| Formula | Symmetry | Theory | Remark | Mixing energy relative to CdZnO2 and MgZnO2 in the P-4m2 structure [meV per atom] |
|---|---|---|---|---|
| Cd2MgO6Zn3 | C2, #5 | B3LYP | doubtful: it includes the strain energy of another functional's geometry | 6.355 |